Task: estimate the PBEsol result for ZnSi₅P₄ (No. 87).
Answer: crystallographic density Dx 3.60 g/cm3 and electronic DOS g(EF) 0.37 per eV per atom

Q: What does PBEsol give for KTh₂N₃ (No. 71)?
A: The crystallographic density Dx is 8.51 g/cm3.